[scalar-relativistic r2SCAN] an isolated pair of neutral C and Kr atoms, lowest electronic state found, spin-unrestricted: ⟨S^2⟩ at 0.125 Å separation = 2.01, ⟨S^2⟩ at 0.15 Å separation = 2.00, ⟨S^2⟩ at 0.2 Å separation = 0.00, ⟨S^2⟩ at 0.25 Å separation = 0.00, ⟨S^2⟩ at 0.3 Å separation = 2.00, ⟨S^2⟩ at 0.35 Å separation = 6.00
[DFT-r2SCAN] cubic W [Im-3m], unsupported 1.12-nm-thick nanosheet with (110) faces, made, 5-monolayer film, J ∥ [001], 300 K (remark: not checked against measurements): conductance per unit width in the ballistic limit = 17.7 G₀/nm, conductance per unit cross-section in the ballistic limit = 1.22 ×10¹⁵ S/m², Sharvin conductance per unit area relative to the bulk value = 1.39, bulk-normalized conductivity (CRTA, same τ as bulk) = 1.11